Simulation summary

disordered RuO2 layer on Ru(0001), with 3.8 OH per nm² (a model of ruthenium's native oxide) versus methylated amorphous SiO2 (a model of SiOCH), with 2.8 Si-CH3 and 1.4 OH per nm², initial uptake of tricarbonyl(trimethylenemethane)ruthenium after the inhibitor bis(dimethylamino)dimethylsilane (100 Pa; a layer with a one-molecule gap in each cell wherever it stays, which leaves SiOCH with none), precursor at 10 Pa; transition-state theory on r2SCAN+rVV10 (no better than guessing on published processes) (remark: this method missed its lab check on sticking probabilities; first steps on ideal surfaces, not a film's selectivity; one patch of a glass that a learned potential made; the limits are for a further step that takes 1 s or no time; the slab may have a lower form; this approach missed its lab check on selectivity; uptake on SiOCH may be too low; uptake on oxidised Ru is rough); lower bound of log10 of the oxidized-Ru-to-SiOCH uptake-rate ratio at 250 °C 1.5; lower bound of log10 of the oxidized-Ru-to-SiOCH uptake-rate ratio at 350 °C -0.9; upper end of the estimated range of log10 of the oxidized Ru to SiOCH uptake rate ratio at 250 °C 5.2; upper end of the estimated range of log10 of the oxidized Ru to SiOCH uptake rate ratio at 350 °C 6.4